- IrBiSe in P213: HSE06 calculated smallest direct gap 1.656 eV